First-principles data

Formula, Case, Method, Remark, Result
gas-phase ion-pair formation e⁻ + InH(OiPr) → InH⁻ + OiPr⁺ (rearranged) + e⁻, -, B2GP-PLYP-D3(BJ)//ωB97X-D3(BJ), not checked against measurements, thermodynamic energy threshold E_thr at 0 K 7.30 eV
gaseous Hf2(NMe2)8 in the saturated vapor over solid Hf2(NMe2)8, C2/c molecular crystal with 2 formula units in the primitive unit cell, rev-vdW-DF2, "this method missed its lab check on differences between like compounds; melting and decomposition are ignored; this method overstates metal-organics' vapor pressures, on average over tenfold; a very soft mode may overstate the entropy and pressure; this functional's sublimation energies depend on the pseudopotentials", mol. frac. at temp. where VP is 1 Torr 5e-12
gas-phase electron-impact dissociative ionization Ru(O)H + e⁻ → H⁺ + RuO + 2e⁻, -, r²SCAN-D4//ωB97X-D3(BJ), not checked against measurements, thermodynamic energy threshold E_thr at 0 K 16.42 eV
NbI5 adspecies on the Si termination of NbSi2(10-12), -, detailed balance with unit sticking on optB88-vdW//rev-vdW-DF2, "the same calculation in rev-vdW-DF2 missed its lab check on binding energies; some starts fell apart, so it may be short-lived", log10 of the thermal desorption rate constant k_des in s⁻¹ at 200 °C -16.3; log10 of the thermal desorption rate constant k_des in s⁻¹ at 300 °C -10.4; log10 of the thermal desorption rate constant k_des in s⁻¹ at 400 °C -6.2